Relaxed structures from a DFT study of these cases:
- N on Si's site with added H near the interface of SiO2 on Si(001) (model 3)
- N on Si's site near the interface of SiO2 on Si(001) (model 3)

They can include metastable forms and reference structures, such as a clean host or a free molecule. Learned potentials proposed many of the starting structures, and made any amorphous part.

A periodic cell (H7NO69Si132, charge +2), relaxed in r2SCAN:
209
Lattice="10.8886 0 0 0 10.8886 0 0.5359 0.1607 30.0152" pbc="T T T"
O 2.791 8.211 0.169
O 8.31 2.726 0.258
Si 4.384 4.128 0.62
Si 1.635 7.115 0.593
Si 3.915 9.333 0.616
Si 1.263 1.299 0.706
Si 9.114 9.13 0.742
Si 7.235 1.583 0.76
Si 9.429 3.796 0.825
Si 7.424 7.402 0.768
Si 2.8 5.427 1.859
Si 2.809 0.051 1.97
Si 8.309 5.545 1.969
Si 0.068 8.227 1.977
Si 5.549 8.228 1.956
Si 5.663 2.798 2.059
Si 8.284 10.878 2.115
Si 10.925 2.636 2.184
Si 4.204 1.414 3.31
Si 1.467 4.112 3.334
Si 4.18 6.788 3.279
Si 1.424 9.596 3.342
Si 6.96 4.204 3.393
Si 9.7 6.807 3.385
Si 6.824 9.584 3.407
Si 9.607 1.316 3.539
Si 2.842 2.755 4.702
Si 5.542 5.501 4.737
Si 2.788 8.167 4.668
Si 8.26 8.188 4.702
Si 5.51 0.069 4.754
Si 8.28 2.813 4.792
Si 0.143 5.456 4.767
Si 0.12 10.864 4.829
Si 4.117 9.571 6.029
Si 1.469 1.406 6.09
Si 6.864 1.458 6.073
Si 4.181 4.133 6.075
Si 1.442 6.843 6.138
Si 6.915 6.858 6.1
Si 9.599 9.512 6.125
Si 9.657 4.159 6.174
Si 8.273 0.084 7.421
Si 5.498 8.209 7.418
Si 2.804 10.905 7.448
Si 11.009 2.737 7.489
Si 5.539 2.784 7.461
Si 2.844 5.482 7.471
Si 8.264 5.535 7.543
Si 10.927 8.181 7.551
Si 6.639 9.841 8.575
Si 4.16 1.41 8.757
Si 9.643 1.361 8.848
Si 1.498 4.093 8.814
Si 6.941 4.088 8.827
Si 4.222 6.834 8.841
Si 1.476 9.526 8.819
Si 9.601 6.847 9.056
H 7.958 8.442 9.801
Si 5.489 0.1 10.198
Si 2.86 2.737 10.192
Si 8.296 2.731 10.212
Si 11.048 5.402 10.229
Si 5.681 5.517 10.174
Si 2.841 8.177 10.198
Si 10.947 10.785 10.181
N 8.576 7.857 10.402
Si 9.553 9.236 11.429
Si 1.501 1.296 11.52
Si 4.301 4.103 11.539
Si 7.204 6.867 11.471
Si 4.201 9.566 11.536
Si 6.893 1.391 11.557
Si 9.709 4.039 11.585
Si 1.548 6.739 11.556
Si 5.702 8.229 12.749
Si 8.194 10.716 12.733
Si 11.088 2.655 12.89
Si 2.956 5.418 12.915
Si 8.384 5.437 12.941
Si 10.973 8.02 12.854
Si 5.583 2.763 12.998
Si 2.863 10.903 12.961
Si 9.623 1.19 14
Si 1.454 9.401 14.121
Si 1.599 4.021 14.247
Si 4.391 6.851 14.153
Si 6.994 4.138 14.341
Si 6.91 9.501 14.284
Si 4.219 1.395 14.388
Si 9.698 6.755 14.384
Si 10.911 10.698 15.398
Si 8.411 2.598 15.458
Si 2.878 8.122 15.461
Si 11.133 5.342 15.619
Si 5.815 5.737 15.67
Si 8.287 8.171 15.668
Si 5.592 10.883 15.682
Si 3.077 2.949 15.787
O 1.074 0.882 16.051
Si 10.118 3.579 16.755
Si 7.286 1.136 16.917
Si 4.252 4.614 16.888
Si 1.828 6.542 16.886
Si 4.008 9.595 16.866
Si 9.428 9.74 16.934
Si 0.84 1.962 17.243
O 2.356 2.563 17.258
Si 6.942 7.117 17.286
O 3.047 5.596 17.431
O 8.368 10.898 17.426
H 3.06 10.518 17.548
H 9.62 3.944 18.091
O 6.792 2.014 18.189
O 5.056 4.016 18.162
O 1.104 7.243 18.159
O 9.996 8.98 18.261
Si 5.379 8.525 18.39
O 11.208 1.142 18.53
Si 6.352 3.401 18.903
O 7.594 4.452 18.923
O 9.61 6.41 18.942
Si 10.655 7.664 18.964
Si 8.034 6.01 19.16
O 5.974 9.822 19.217
O 4.761 7.503 19.515
Si 10.95 1.198 20.133
O 5.893 3.085 20.395
O 9.362 1.149 20.5
O 11.089 8.098 20.454
O 0.716 2.577 20.622
O 7.763 6.324 20.736
Si 5.666 10.386 20.721
O 0.736 10.742 20.75
O 4.682 0.775 20.768
O 3.295 2.966 20.989
Si 4.564 7.647 21.131
Si 4.743 2.326 21.24
O 7.067 10.858 21.34
O 1.604 4.944 21.398
Si 10.967 9.409 21.405
Si 1.812 3.325 21.542
O 3.041 7.247 21.482
O 4.94 9.177 21.527
Si 8.621 0.221 21.621
O 9.383 9.68 21.637
O 5.528 6.651 21.947
Si 7.025 6.1 22.177
Si 2.338 6.053 22.322
O 7.001 4.542 22.633
O 5.225 2.511 22.775
O 0.807 9.14 22.81
O 1.548 2.778 23.036
O 8.758 0.934 23.056
O 3.49 5.233 23.113
O 1.356 6.667 23.441
O 7.699 6.963 23.37
Si 6.221 3.492 23.603
H 1.993 3.187 23.787
Si 0.669 8.028 23.972
O 10.021 7.707 24.26
O 7.231 2.558 24.448
Si 8.1 1.194 24.5
O 5.356 4.354 24.671
Si 3.934 5.109 24.651
Si 8.575 7.207 24.708
O 7.184 10.798 24.925
O 2.761 4.196 25.316
O 4.049 6.563 25.338
O 1.34 8.573 25.322
O 9.322 1.417 25.539
O 8.694 5.802 25.528
O 7.958 8.359 25.678
O 5.436 8.827 25.723
H 2.795 10.586 25.849
Si 6.883 9.549 25.917
O 0.752 2.694 26.156
Si 4.541 7.66 26.421
Si 2.134 9.42 26.443
Si 10.154 2.234 26.643
Si 2.031 3.568 26.607
O 9.351 3.604 27.004
Si 8.953 5.18 26.996
O 3.252 8.401 27.072
O 3.1 2.615 27.359
O 5.274 4.159 27.435
O 6.923 10.175 27.428
O 5.402 6.844 27.542
O 1.625 4.786 27.588
O 1.098 9.947 27.585
O 5.371 1.453 27.749
O 10.164 6.029 27.703
O 10.36 1.202 27.892
O 7.598 5.352 27.862
Si 4.556 2.821 28.015
Si 6.012 5.452 28.099
Si 6.147 0.231 28.48
Si 0.569 5.533 28.543
Si 11.018 10.772 28.573
O 9.895 9.759 29.192
O 1.36 6.737 29.29
O 5.088 10.202 29.309
H 7.673 7.321 29.353
O 7.202 0.922 29.496
O 4.405 3.11 29.615
O 10.917 4.465 29.631
H 2.326 2.4 29.732
O 5.743 5.376 29.715
O 0.929 0.335 29.912

A periodic cell (H7NO69Si132, charge +2), relaxed in r2SCAN:
209
Lattice="10.8886 0 0 0 10.8886 0 0.5359 0.1607 30.0152" pbc="T T T"
O 2.837 8.177 0.169
O 8.343 2.682 0.265
Si 4.432 4.092 0.617
Si 1.681 7.082 0.594
Si 3.956 9.303 0.62
Si 1.303 1.266 0.704
Si 9.171 9.078 0.742
Si 7.268 1.539 0.768
Si 9.461 3.754 0.829
Si 7.485 7.348 0.771
Si 2.853 5.397 1.851
Si 5.607 8.192 1.945
Si 2.851 0.022 1.977
Si 8.348 5.49 1.988
Si 0.126 8.19 1.982
Si 5.694 2.752 2.064
Si 8.322 10.822 2.109
Si 0.07 2.594 2.184
Si 4.255 1.363 3.338
Si 1.523 4.063 3.306
Si 4.263 6.739 3.257
Si 7.011 4.121 3.42
Si 9.74 6.775 3.378
Si 1.503 9.545 3.364
Si 6.861 9.548 3.418
Si 9.662 1.236 3.519
Si 2.878 2.723 4.702
Si 0.196 5.411 4.726
Si 5.589 5.455 4.735
Si 2.929 8.143 4.662
Si 8.306 8.149 4.702
Si 8.31 2.677 4.798
Si 0.168 10.82 4.835
Si 5.558 10.91 4.793
Si 1.593 6.764 6.027
Si 1.54 1.342 6.093
Si 9.744 4.02 6.072
Si 4.251 4.065 6.075
Si 6.966 6.81 6.095
Si 4.258 9.494 6.134
Si 9.652 9.462 6.128
Si 6.947 1.311 6.183
Si 8.313 5.383 7.408
Si 0.209 8.124 7.406
Si 0.169 2.682 7.477
Si 5.59 2.728 7.477
Si 2.903 5.434 7.452
Si 5.654 8.15 7.548
Si 2.865 10.863 7.464
Si 8.327 10.807 7.565
Si 9.955 6.507 8.56
Si 4.218 1.359 8.792
Si 9.658 1.365 8.848
Si 1.554 4.044 8.784
Si 6.957 4.094 8.83
Si 4.217 6.817 8.837
Si 1.474 9.513 8.817
Si 6.981 9.482 9.065
H 8.588 7.83 9.784
Si 5.532 0.06 10.228
Si 2.891 2.711 10.193
Si 8.285 2.734 10.214
Si 0.195 5.37 10.197
Si 5.659 5.542 10.171
Si 2.841 8.193 10.192
Si 10.925 10.806 10.179
N 8.002 8.436 10.397
Si 9.366 9.425 11.43
Si 1.457 1.339 11.518
Si 4.266 4.144 11.541
Si 1.493 6.792 11.527
Si 7.01 7.066 11.464
Si 6.844 1.448 11.583
Si 9.655 4.104 11.557
Si 4.138 9.623 11.559
Si 10.837 8.07 12.764
Si 5.555 8.287 12.836
Si 8.144 10.856 12.829
Si 11.035 2.722 12.871
Si 2.896 5.471 12.9
Si 8.326 5.58 12.854
Si 2.795 0.069 12.97
Si 5.534 2.822 13.011
Si 9.572 1.321 14.058
Si 1.331 9.455 14.064
Si 1.544 4.074 14.231
Si 4.269 6.906 14.202
Si 6.946 4.254 14.295
Si 6.839 9.566 14.307
Si 4.162 1.449 14.395
Si 9.635 6.821 14.362
Si 10.845 10.769 15.394
Si 8.337 2.72 15.481
Si 2.755 8.2 15.458
Si 11.071 5.396 15.594
Si 5.75 5.801 15.664
Si 8.228 8.231 15.668
Si 5.516 10.937 15.707
Si 3.02 3.009 15.781
O 1.048 0.905 16.063
Si 10.075 3.643 16.769
Si 7.215 1.206 16.913
Si 4.194 4.671 16.884
Si 1.754 6.6 16.87
Si 3.922 9.642 16.878
Si 9.368 9.806 16.932
Si 0.792 2.004 17.236
O 2.299 2.626 17.252
Si 6.884 7.167 17.278
O 2.989 5.667 17.406
O 8.313 10.976 17.409
H 2.999 10.565 17.595
H 9.64 4.026 18.122
O 1.034 7.288 18.149
O 6.714 2.061 18.198
O 4.983 4.072 18.166
O 9.938 9.046 18.261
Si 5.317 8.556 18.383
O 11.162 1.191 18.528
Si 6.282 3.454 18.902
O 7.532 4.496 18.899
O 9.544 6.469 18.922
Si 10.591 7.719 18.954
Si 7.974 6.053 19.148
O 5.918 9.855 19.202
O 4.738 7.522 19.52
Si 10.912 1.229 20.132
O 5.831 3.146 20.399
O 11.042 8.134 20.443
O 9.325 1.171 20.497
O 0.673 2.607 20.631
O 7.726 6.342 20.732
Si 5.634 10.411 20.714
O 0.705 10.773 20.74
O 4.662 0.806 20.765
O 3.251 2.969 21.028
Si 4.547 7.667 21.137
Si 4.711 2.351 21.252
O 7.043 10.866 21.328
O 1.579 4.965 21.4
Si 10.944 9.44 21.403
O 3.026 7.26 21.486
O 4.912 9.202 21.524
Si 8.591 0.243 21.623
Si 1.766 3.345 21.56
O 9.364 9.71 21.656
O 5.513 6.679 21.964
Si 7.007 6.113 22.181
Si 2.324 6.065 22.324
O 6.987 4.552 22.634
O 5.221 2.517 22.781
O 0.807 9.16 22.793
O 8.721 0.963 23.053
O 1.477 2.814 23.054
O 3.473 5.238 23.113
O 1.346 6.683 23.443
O 7.704 6.962 23.371
Si 6.214 3.5 23.609
H 1.94 3.205 23.802
Si 0.671 8.054 23.962
O 10.021 7.744 24.25
Si 8.086 1.202 24.51
O 7.215 2.567 24.468
Si 3.921 5.11 24.649
O 5.348 4.367 24.67
Si 8.59 7.21 24.702
O 7.181 10.796 24.931
O 2.758 4.183 25.313
O 4.035 6.561 25.341
O 1.357 8.598 25.304
O 9.319 1.415 25.538
O 8.742 5.804 25.517
O 7.961 8.349 25.678
O 5.441 8.815 25.732
Si 6.889 9.539 25.919
H 2.833 10.586 25.856
O 0.767 2.664 26.166
Si 4.543 7.648 26.427
Si 2.154 9.424 26.437
Si 10.162 2.219 26.645
Si 2.046 3.543 26.609
O 9.372 3.598 27.001
Si 8.981 5.177 26.987
O 3.255 8.393 27.076
O 3.127 2.595 27.35
O 5.303 4.135 27.429
O 6.946 10.154 27.432
O 5.399 6.821 27.546
O 1.645 4.757 27.595
O 1.113 9.949 27.571
O 5.397 1.429 27.745
O 10.19 6.014 27.711
O 7.617 5.355 27.834
O 10.357 1.183 27.895
Si 4.583 2.799 28.009
Si 6.033 5.434 28.091
Si 6.171 0.209 28.482
Si 0.592 5.508 28.549
Si 11.034 10.759 28.571
O 9.93 9.729 29.195
O 1.393 6.705 29.299
O 5.112 10.18 29.31
H 7.731 7.264 29.357
O 7.228 0.895 29.498
O 4.438 3.083 29.609
O 10.938 4.438 29.633
H 2.361 2.379 29.739
O 5.788 5.341 29.71
O 0.959 0.318 29.903

A periodic cell (H7NO69Si132, charge +2), relaxed in r2SCAN:
209
Lattice="10.8886 0 0 0 10.8886 0 0.5359 0.1607 30.0152" pbc="T T T"
O 2.823 8.199 0.171
O 8.331 2.715 0.262
Si 4.42 4.119 0.639
Si 1.667 7.106 0.605
Si 3.943 9.321 0.632
Si 1.293 1.296 0.733
Si 7.263 1.569 0.778
Si 9.445 3.784 0.84
Si 7.464 7.385 0.804
Si 9.161 9.117 0.773
Si 2.829 5.423 1.857
Si 2.845 0.039 1.984
Si 8.335 5.518 1.998
Si 0.117 8.217 1.99
Si 5.577 8.218 1.969
Si 5.696 2.779 2.068
Si 8.317 10.868 2.124
Si 0.048 2.63 2.198
Si 4.248 1.393 3.336
Si 1.497 4.105 3.331
Si 4.211 6.77 3.296
Si 6.996 4.15 3.439
Si 9.728 6.805 3.386
Si 1.489 9.575 3.378
Si 6.857 9.575 3.416
Si 9.639 1.298 3.56
Si 2.872 2.752 4.685
Si 0.173 5.461 4.748
Si 5.56 5.468 4.734
Si 2.863 8.163 4.713
Si 8.288 8.174 4.699
Si 5.563 0.05 4.774
Si 8.305 2.749 4.846
Si 0.164 10.86 4.826
Si 1.525 1.394 6.083
Si 4.212 4.096 6.084
Si 9.695 4.156 6.148
Si 1.478 6.826 6.136
Si 6.934 6.825 6.085
Si 4.254 9.53 6.106
Si 9.644 9.505 6.11
Si 6.927 1.349 6.181
Si 0.17 2.764 7.44
Si 2.89 10.912 7.414
Si 5.569 2.745 7.462
Si 2.861 5.465 7.453
Si 8.277 5.517 7.506
Si 5.633 8.162 7.511
Si 10.938 8.177 7.526
Si 8.324 10.822 7.536
Si 1.543 9.519 8.75
Si 4.248 1.348 8.788
Si 9.647 1.433 8.783
Si 1.486 4.128 8.809
Si 6.945 4.089 8.814
Si 4.214 6.822 8.826
Si 9.483 6.949 8.991
Si 7.075 9.373 8.992
Si 0.352 0.212 9.957
Si 2.917 2.77 10.145
Si 5.638 5.5 10.143
Si 8.29 2.742 10.208
Si 10.964 5.476 10.18
N 8.245 8.102 10.178
Si 2.846 8.189 10.19
Si 5.599 10.869 10.178
H 10.166 9.995 10.597
Si 7.088 6.949 11.364
Si 6.86 1.403 11.54
Si 4.284 4.127 11.54
Si 1.501 6.759 11.513
Si 9.198 9.072 11.472
Si 4.187 9.591 11.533
Si 1.577 1.416 11.552
Si 9.679 4.088 11.557
Si 10.883 8.001 12.798
Si 5.632 8.233 12.755
Si 8.128 10.768 12.765
Si 11.055 2.709 12.868
Si 2.907 5.441 12.888
Si 8.332 5.512 12.859
Si 5.55 2.775 12.983
Si 2.852 10.923 12.955
Si 9.613 1.222 13.985
Si 1.369 9.434 14.052
Si 1.562 4.052 14.24
Si 4.328 6.862 14.153
Si 6.956 4.189 14.289
Si 6.849 9.509 14.288
Si 4.191 1.417 14.392
Si 9.636 6.765 14.371
Si 8.365 2.633 15.411
Si 2.8 8.151 15.415
Si 10.875 10.724 15.384
Si 11.079 5.358 15.606
Si 5.776 5.756 15.653
Si 8.242 8.193 15.662
Si 5.539 10.892 15.69
Si 3.04 2.976 15.777
O 1.059 0.878 16.053
Si 10.076 3.58 16.732
Si 7.242 1.166 16.886
Si 4.214 4.641 16.878
Si 1.776 6.571 16.856
Si 3.938 9.601 16.853
Si 9.387 9.768 16.918
Si 0.808 1.971 17.233
O 2.314 2.593 17.244
Si 6.899 7.135 17.278
O 3.007 5.636 17.395
O 8.339 10.943 17.396
H 3.003 10.526 17.549
O 6.748 2.055 18.149
H 9.566 3.94 18.065
O 1.064 7.279 18.129
O 5.007 4.054 18.164
O 9.956 9.012 18.247
Si 5.324 8.53 18.377
O 11.182 1.166 18.529
Si 6.31 3.429 18.888
O 7.554 4.477 18.904
O 9.575 6.437 18.912
Si 10.618 7.692 18.945
Si 8.002 6.032 19.151
O 5.915 9.837 19.188
O 4.734 7.503 19.511
Si 10.934 1.21 20.135
O 5.867 3.093 20.379
O 11.063 8.114 20.433
O 9.347 1.158 20.499
O 0.705 2.585 20.63
O 7.753 6.334 20.732
Si 5.644 10.391 20.706
O 0.723 10.75 20.737
O 4.668 0.782 20.768
O 3.281 2.969 21.002
Si 4.553 7.646 21.132
Si 4.731 2.332 21.243
O 7.059 10.85 21.302
O 1.594 4.948 21.408
Si 10.956 9.418 21.399
O 3.033 7.245 21.489
O 4.929 9.179 21.516
Si 8.605 0.225 21.617
Si 1.798 3.329 21.556
O 9.375 9.689 21.637
O 5.524 6.654 21.942
Si 7.021 6.104 22.179
Si 2.331 6.053 22.336
O 6.999 4.543 22.626
O 5.233 2.512 22.771
O 0.809 9.14 22.793
O 1.53 2.781 23.048
O 8.728 0.936 23.051
O 3.482 5.232 23.125
O 1.348 6.673 23.449
O 7.702 6.96 23.371
Si 6.224 3.494 23.605
H 1.969 3.186 23.803
Si 0.668 8.042 23.971
O 10.017 7.731 24.251
Si 8.098 1.196 24.509
O 7.23 2.561 24.454
O 5.359 4.357 24.668
Si 3.933 5.106 24.663
Si 8.582 7.209 24.71
O 7.186 10.8 24.938
O 2.768 4.186 25.329
O 4.053 6.561 25.344
O 1.347 8.594 25.311
O 9.334 1.422 25.53
O 8.722 5.806 25.526
O 7.958 8.356 25.679
O 5.439 8.826 25.741
Si 6.887 9.547 25.931
H 2.818 10.585 25.862
O 0.768 2.683 26.175
Si 4.543 7.654 26.435
Si 2.142 9.423 26.448
Si 10.162 2.228 26.649
Si 2.047 3.557 26.628
O 9.362 3.602 27.001
Si 8.972 5.181 26.998
O 3.248 8.39 27.076
O 3.122 2.609 27.376
O 5.295 4.15 27.443
O 6.942 10.169 27.44
O 1.643 4.777 27.606
O 5.403 6.834 27.554
O 1.102 9.948 27.583
O 10.187 6.022 27.707
O 5.394 1.445 27.762
O 10.356 1.19 27.893
O 7.613 5.362 27.853
Si 4.58 2.813 28.031
Si 6.029 5.447 28.109
Si 6.17 0.223 28.498
Si 0.586 5.528 28.559
Si 11.034 10.773 28.585
O 9.928 9.755 29.22
O 1.378 6.731 29.305
O 5.113 10.191 29.322
H 7.719 7.301 29.387
O 7.228 0.907 29.512
O 4.44 3.101 29.63
O 10.928 4.461 29.643
O 5.774 5.365 29.725
H 2.365 2.423 29.788
O 0.969 0.352 29.902

A periodic cell (H7NO69Si132), relaxed in r2SCAN:
209
Lattice="10.8886 0 0 0 10.8886 0 0.5359 0.1607 30.0152" pbc="T T T"
O 2.781 8.157 0.16
O 8.292 2.664 0.252
Si 4.373 4.074 0.647
Si 1.626 7.065 0.614
Si 3.903 9.276 0.635
Si 1.258 1.246 0.743
Si 7.222 1.521 0.781
Si 9.405 3.736 0.838
Si 7.41 7.329 0.798
Si 9.103 9.059 0.758
Si 2.78 5.373 1.856
Si 8.287 5.463 1.994
Si 0.057 8.166 1.982
Si 5.529 8.165 1.97
Si 2.804 10.877 1.991
Si 5.644 2.721 2.062
Si 8.266 10.805 2.114
Si 10.895 2.583 2.195
Si 4.202 1.343 3.348
Si 1.453 4.055 3.338
Si 4.151 6.721 3.294
Si 6.949 4.085 3.43
Si 9.676 6.749 3.387
Si 1.421 9.526 3.366
Si 6.805 9.522 3.421
Si 9.597 1.226 3.539
Si 2.82 2.697 4.701
Si 5.502 5.404 4.712
Si 2.769 8.103 4.695
Si 8.242 8.124 4.702
Si 8.247 2.65 4.821
Si 0.115 5.396 4.755
Si 0.121 10.816 4.833
Si 5.501 10.876 4.787
Si 1.479 1.347 6.115
Si 4.164 4.046 6.091
Si 9.647 4.03 6.113
Si 6.869 6.758 6.052
Si 4.131 9.479 6.078
Si 9.602 9.463 6.115
Si 6.889 1.266 6.196
Si 1.395 6.785 6.15
Si 2.793 5.417 7.447
Si 8.224 5.387 7.406
Si 5.508 8.108 7.416
Si 5.522 2.676 7.456
Si 10.991 2.684 7.485
Si 2.808 10.843 7.461
Si 10.856 8.125 7.56
Si 8.272 10.737 7.571
Si 4.223 1.285 8.806
Si 6.899 4.033 8.791
Si 1.42 4.106 8.826
Si 4.159 6.774 8.803
Si 1.426 9.507 8.827
Si 9.637 1.316 8.857
Si 9.268 6.873 8.888
Si 7.003 9.156 8.896
N 7.819 7.696 9.655
Si 5.572 5.432 10.125
Si 5.647 10.794 10.148
Si 0.213 0.073 10.215
Si 8.283 2.723 10.187
Si 2.898 2.754 10.154
Si 10.887 5.527 10.15
Si 2.83 8.18 10.169
H 9.024 8.866 10.732
Si 7.06 6.932 11.14
Si 1.581 1.426 11.535
Si 6.892 1.374 11.534
Si 4.262 4.103 11.527
Si 9.678 4.093 11.538
Si 1.475 6.79 11.505
Si 4.19 9.594 11.515
Si 9.811 9.68 11.661
Si 5.714 8.254 12.657
Si 8.348 5.598 12.759
Si 2.899 0.083 12.946
Si 11.095 2.76 12.865
Si 2.928 5.481 12.858
Si 11.052 8.145 12.888
Si 8.27 10.932 12.867
Si 5.594 2.795 12.959
Si 9.649 1.395 14.111
Si 4.388 6.929 14.092
Si 1.602 4.102 14.228
Si 7.013 4.263 14.238
Si 1.518 9.491 14.161
Si 6.928 9.546 14.213
Si 9.682 6.841 14.292
Si 4.242 1.453 14.382
Si 10.94 10.798 15.397
Si 8.415 2.799 15.508
Si 2.941 8.211 15.468
Si 11.128 5.446 15.56
Si 5.799 5.798 15.602
Si 8.292 8.235 15.626
Si 5.63 10.93 15.642
Si 3.075 3.01 15.766
O 1.111 0.932 16.12
Si 10.152 3.718 16.788
Si 4.25 4.683 16.838
Si 1.837 6.627 16.831
Si 7.297 1.226 16.872
Si 4.075 9.662 16.881
Si 9.43 9.814 16.888
Si 6.949 7.153 17.234
Si 0.849 2.061 17.253
O 2.366 2.661 17.265
O 8.394 0.11 17.385
O 3.039 5.66 17.394
H 3.13 10.58 17.577
O 5.055 4.096 18.126
O 1.096 7.304 18.118
O 6.75 2.042 18.178
H 9.777 4.107 18.159
O 9.985 9.052 18.235
Si 5.429 8.557 18.382
O 11.202 1.26 18.555
Si 6.335 3.45 18.86
O 7.599 4.476 18.894
O 9.596 6.481 18.929
Si 10.647 7.728 18.913
Si 8.023 6.045 19.115
O 6.054 9.824 19.247
O 4.8 7.537 19.518
Si 10.922 1.257 20.144
O 5.857 3.15 20.359
O 11.098 8.146 20.411
O 9.334 1.191 20.516
O 4.689 0.805 20.715
O 0.668 2.624 20.693
O 7.751 6.325 20.709
Si 5.677 10.416 20.715
O 0.708 10.793 20.748
O 3.267 2.966 20.986
Si 4.589 7.681 21.126
Si 4.734 2.353 21.199
O 1.613 4.974 21.41
Si 10.947 9.44 21.371
O 7.044 10.915 21.394
O 3.069 7.264 21.481
O 4.932 9.22 21.527
Si 8.611 0.24 21.627
Si 1.804 3.354 21.568
O 9.356 9.691 21.59
O 5.551 6.701 21.969
Si 7.04 6.112 22.159
Si 2.36 6.08 22.325
O 6.991 4.555 22.629
O 5.223 2.519 22.736
O 0.768 9.164 22.785
O 8.791 0.9 23.083
O 1.563 2.823 23.071
O 3.497 5.244 23.122
O 7.759 6.951 23.346
O 1.378 6.708 23.436
Si 6.215 3.486 23.582
H 2.014 3.234 23.816
Si 0.68 8.065 23.964
O 10.05 7.713 24.306
O 7.226 2.537 24.412
Si 8.091 1.171 24.507
O 5.345 4.322 24.666
Si 3.928 5.088 24.662
Si 8.595 7.195 24.71
O 7.163 10.78 24.924
O 2.746 4.176 25.316
O 1.387 8.644 25.278
O 4.045 6.533 25.357
O 8.703 5.787 25.525
O 9.296 1.394 25.561
O 7.949 8.345 25.662
O 5.427 8.791 25.733
Si 6.87 9.527 25.922
H 2.843 10.603 25.941
O 0.742 2.658 26.16
Si 4.534 7.628 26.446
Si 2.147 9.426 26.47
Si 2.02 3.536 26.614
Si 10.144 2.202 26.663
O 9.344 3.58 26.997
Si 8.95 5.158 26.998
O 3.239 8.368 27.081
O 3.099 2.583 27.343
O 5.27 4.117 27.433
O 6.91 10.146 27.427
O 1.607 4.748 27.592
O 5.388 6.803 27.561
O 1.074 9.916 27.583
O 10.162 6 27.701
O 5.351 1.406 27.754
O 7.584 5.323 27.841
O 10.351 1.164 27.9
Si 4.548 2.781 28.025
Si 6.002 5.407 28.118
Si 6.129 0.185 28.5
Si 0.552 5.49 28.564
Si 11.001 10.731 28.599
O 9.883 9.71 29.199
O 1.348 6.69 29.298
O 5.075 10.142 29.31
H 7.656 7.253 29.38
O 7.192 0.875 29.494
O 4.388 3.074 29.612
O 10.879 4.411 29.621
O 5.743 5.313 29.724
H 2.323 2.346 29.766
O 0.93 0.294 29.916
